r2SCAN+rVV10 with HSE06 band edges predicts that Cu(111)/PbI2 monolayer (remark: this method failed a lab check: a barrier's change between two contacts, against spectra) has a hole Schottky barrier of 2.704 eV.